| Crystal | Space group | Theory | Result | experimental value |
|---|---|---|---|---|
| Cs2SbICl6 | Fm-3m | r2SCAN+rVV10 | density 3.29 g/cm3; E_hull (compound itself excluded from the hull) 126 meV per atom; atomisation energy per atom 2.77 eV per atom | - |
| Bi2S2BrCl | Pmm2 | vdW-DF3-opt2 | density 5.68 g/cm3; E_hull (compound itself excluded from the hull) 54 meV per atom | - |
| Ti2Ta5Ga3C4 | P63/mmc | DFT-PBEsol | density 11.17 g/cm3; DOS(E_F) 0.39 per eV per atom | - |
| RbCu2TaTe4 | Ama2 | r2SCAN+rVV10 | density 6.08 g/cm3; E_hull (compound itself excluded from the hull) -8 meV per atom; atomisation energy per atom 3.96 eV per atom | - |
| Bi2InGaO6 | Pm | r2SCAN+rVV10 | density 8.14 g/cm3; E_hull (compound itself excluded from the hull) 51 meV per atom; atomisation energy per atom 4.39 eV per atom | - |
| 1T-vanadium(II) chloride | - | DFT-r2SCAN | density 3.00 g/cm3; E_hull (compound itself excluded from the hull) -193 meV per atom; atomisation energy per atom 4.14 eV per atom | density = 3.09 g/cm³ (293 K), cohesive energy = 3.98 eV per atom (heats of formation) |
| SbPO4 | P21/m | r2SCAN+rVV10 | density 4.46 g/cm3; atomisation energy per atom 5.02 eV per atom | density = 4.45 g/cm³ (X-ray density) |
| cesium arsenide | Fm-3m | r2SCAN+rVV10 | density 4.74 g/cm3; E_hull (compound itself excluded from the hull) 9 meV per atom; atomisation energy per atom 1.80 eV per atom | - |
| PbMnF6 | Fm-3m | r2SCAN+U | density 4.39 g/cm3 | - |
| Li2FeSiO4 | P21 | r2SCAN+U | density 3.21 g/cm3; E_hull (compound itself excluded from the hull) 26 meV per atom | - |
| GdTi2B6 | Pmma | DFT-PBE | density 5.87 g/cm3; atomisation energy per atom 6.55 eV per atom; DOS(E_F) 0.27 per eV per atom | - |
| Ca2Pb | Pnma | r2SCAN+rVV10 | density 4.97 g/cm3; E_hull (compound itself excluded from the hull) -98 meV per atom; atomisation energy per atom 3.22 eV per atom | - |
| K3(B12H12)Cl | R-3m | DFT-r2SCAN | density 1.58 g/cm3; E_hull (compound itself excluded from the hull) 7 meV per atom; atomisation energy per atom 4.32 eV per atom | - |
| Rb3YCl6 | Fm-3m | r2SCAN+rVV10 | density 2.59 g/cm3; E_hull (compound itself excluded from the hull) 93 meV per atom; atomisation energy per atom 3.90 eV per atom | - |
| barium pyrocarbonate | C2/c | DFT-r2SCAN | density 3.31 g/cm3; E_hull (compound itself excluded from the hull) 77 meV per atom; atomisation energy per atom 5.90 eV per atom | - |
| LiV2Cl5 | C2221 | r2SCAN+U | density 2.81 g/cm3; E_hull (compound itself excluded from the hull) 69 meV per atom | - |